At the DFT (r2SCAN) level, trigonal CeMgPd2As2 [P-3m1] shows a magnetic moment of 0.00 μB per atom.
According to DFT (r2SCAN), orthorhombic NaLiYb2F8 [Cmcm] has a magnetic moment of 0.17 μB per atom.
According to DFT (r2SCAN), monoclinic Sc4RuSb [P21/m] has a magnetic moment of 0.00 μB per atom.
According to DFT (r2SCAN), tetragonal EuAuAl6 [P4/mmm] has a magnetic moment of 0.00 μB per atom.
At the r²SCAN+rVV10 level, triclinic C9H14EuN3O10S3 [P-1] shows a magnetic moment of 0.15 μB per atom.
At the r²SCAN+U level, tetragonal K2MnCl2F4 [I4/mmm] shows a magnetic moment of 0.33 μB per atom.
According to DFT (r2SCAN), Li4Sc3PuSe8 [R-3m] has a magnetic moment of 0.31 μB per atom.
According to DFT (r2SCAN), orthorhombic Sc2Co3In9 [Cmcm] has a magnetic moment of 0.02 μB per atom.
At the DFT (r2SCAN) level, trigonal ScHf2Co3 [P-3m1] shows a magnetic moment of 0.35 μB per atom.
According to r²SCAN+U, orthorhombic PuBrF2 [Cmcm] has a magnetic moment of 1.25 μB per atom.
According to DFT (r2SCAN), triclinic Ag5Pd2F12 [P-1] has a magnetic moment of 0.00 μB per atom.
At the DFT (r2SCAN) level, Zr5PtGa2 [I4/mcm] shows a magnetic moment of 0.00 μB per atom.